DFT results

| Compound | Symmetry | Functional | Result |
|---|---|---|---|
| V5Mn4Ir | P4/mmm | r²SCAN | volume 13.4 Å³ per atom |
| AgNO₃ phase II | - | r²SCAN | electron mass (along c) 1.0 m_e; electron mass (along b) 2.0 m_e; electron mass (along a) 2.4 m_e |
| WMoC | P2₁/c | r²SCAN | interband ε2 (3 eV) 18; interband ε2 (5 eV) 13 |
| C₁₄H₁₄CuN₂O₆ | P1̄ | HSE06 | sizes of the largest moments within atomic spheres (Cu) 0.75 μB |
| ordered Mg₇In₀.₅Ga₀.₅ | P4/mmm | r²SCAN | colour CIELAB (L*) 95; colour CIELAB (a*) 0.00; colour CIELAB (b*) 0.00; colour CIELAB (C*) 0.00 |
| La2Sc2Ga2O | I4/mmm | r²SCAN | mean Bader charge (La) 1.32 e; mean Bader charge (Sc) 1.49 e; mean Bader charge (Ga) -2.06 e; mean Bader charge (O) -1.51 e |
| LiThNSe | R3̄m | HSE06 | calculated band gap 2.73 eV |
| Sc₃Ir₄Zn | R3̄m | r²SCAN | colour CIELAB (L*) 77; colour CIELAB (a*) 1; colour CIELAB (b*) 14; colour CIELAB (C*) 14 |